Calculated properties

Task: estimate the HSE06 result for the (S_O–Zr_Hf) defect complex in m-hafnium oxide (in its lowest form at each charge) (remark: its two charges lie on unlike sites or axes; not checked against measurements).
Answer: (+2/0) defect level above the top of the valence band 2.05 eV, ∂(ε(+2/0) − E_VBM)/∂P -9 meV/GPa and ∂(E_CBM − ε(+2/0))/∂P 10 meV/GPa

Task: estimate the DD-RSH-CAM result for an I_As center in ordered AlSb₀.₇₅As₀.₂₅ (P4̄3m, #215) (an ordered alloy) (remark: spin-orbit coupling matters here, and is left out; a charge may not be stable).
Answer: (+2/+1) defect level above the top of the valence band 1.17 eV, (+2/+1) defect level below the bottom of the conduction band 0.31 eV, (+1/0) defect level above the top of the valence band 1.21 eV and (+1/0) defect level below the bottom of the conduction band 0.26 eV

Q: What does HISS give for the (P_Si–Va_Si) defect complex in 4H-silicon carbide (P6₃mc, #186) (on the hexagonal site of Si and the quasi-cubic site of Si, net spin 2 μB at charge +1 and 3 μB at charge 0, in a metastable form at charge +1) (remark: the same atoms are lower as another defect; may be a broken-symmetry spin state; the spin is unsure; this method missed its lab check)?
A: The (+1/0) defect level above the top of the valence band is 1.19 eV and the (+1/0) defect level below the bottom of the conduction band is 2.49 eV.

Task: estimate the DD-r2SCAN result for the (Pt_Si–S_Si) defect complex in diamond cubic silicon (net spin 1 μB at charge +1 and 2 μB at charge 0) (remark: the spin is unsure).
Answer: (+1/0) defect level above the top of the valence band 0.66 eV and (+1/0) defect level below the bottom of the conduction band 0.49 eV

Q: What does r2SCAN give for vanadium (V, which isn't a vacancy) on Ge's site in rutile GeO2 (P42/mnm) (net spin 0 μB at charge +1 and 1 μB at charge 0) (remark: this method missed its lab check)?
A: The (+1/0) defect level above the top of the valence band is 0.39 eV and the (+1/0) defect level below the bottom of the conduction band is 2.11 eV.

Task: estimate the HISS result for the (Hf_Al–Hᵢ) defect complex in alpha-alumina (net spin 0 μB at charge +2 and 1 μB at charge +1, in a metastable form at charge +2) (remark: one charge is never the lowest (negative U); the pair isn't bound at some charges; this method missed its lab check).
Answer: (+2/+1) defect level above the top of the valence band 5.79 eV and (+2/+1) defect level below the bottom of the conduction band 3.65 eV

Task: estimate the PBEsol on r2SCAN geometries result for Ti_i in Si-rich a-SiN:H with 13 at.% H (mean over cells' lowest sites) (remark: not checked against measurements; the glass is a bond-switching model).
Answer: (+1/0) defect level above the top of the valence band 0.80 eV

Task: estimate the HSE06 result for the (Ga_Ge–S_Ge) defect complex in diamond-cubic germanium (Fd3̄m, #227) (net spin 0 μB at charge +1 and 1 μB at charge 0) (remark: depends on the cell's size).
Answer: (+1/0) defect level above the top of the valence band 0.59 eV and (+1/0) defect level below the bottom of the conduction band 0.21 eV